First-principles data

Compound	Symmetry	Method	Electron work function [eV]
(011)-oriented PdPtSi2 surface	P21/m	r2SCAN	4.91
(01-12)-oriented Ti3NbAl2 surface	P-3m1	r2SCAN+rVV10	4.05
(110)-oriented La5IrS4 surface	I4/mmm	r2SCAN	2.36
(130)-oriented Ta3C2 surface	Immm	r2SCAN	3.84
(111)-oriented RuAuBe2 surface	Fm-3m	r2SCAN+rVV10	5.05
(101)-oriented MgAl surface	P4/mmm	r2SCAN+rVV10	3.81
(001)-oriented Ta2Cr2C3 surface	C2/m	r2SCAN	4.04
(130)-oriented HfZnAl2 surface	Cmcm	r2SCAN	4.16